Task: estimate the PBE+D3(BJ) result for ZrSnS4 [P2/m].
Answer: bulk elastic modulus 34 GPa

Q: What does PET-OMAD-S (machine-learned potential) give for Cu3BrI2 [Imm2]?
A: The bulk elastic modulus is 50 GPa.

Q: What does PBE give for YAlIn2 [P4/mmm]?
A: The bulk elastic modulus is 59 GPa.

Q: What does Stillinger-Weber (force field) give for CdHgZn2SeS3 [Pm]?
A: The bulk elastic modulus is 72 GPa.

Task: estimate the PET-MAD-S 1.6 (machine-learned potential) result for MoSi2C3 [P3m1].
Answer: bulk elastic modulus 212 GPa

Q: What does PET-OMAD-S (machine-learned potential) give for Ta3WC4 [Pm-3m]?
A: The bulk elastic modulus is 321 GPa.

Task: estimate the PBEsol result for L12 AgAu3.
Answer: bulk elastic modulus 161 GPa

Q: What does PBEsol give for SnSi3C4 [P-43m]?
A: The bulk elastic modulus is 196 GPa.

Q: What does PET-OMat-S (machine-learned potential) give for Co3Ge2S2 [R-3m]?
A: The bulk elastic modulus is 108 GPa.

Task: estimate the MACE-MPA-0 (machine-learned potential) result for YScN2 [C2/m].
Answer: bulk elastic modulus 183 GPa

Task: estimate the r2SCAN result for Hf5TiN6 [P-3m1].
Answer: bulk elastic modulus 278 GPa

Task: estimate the MACE-MPA-0 (machine-learned potential) result for In2Al3As2P3 [Cm].
Answer: bulk elastic modulus 78 GPa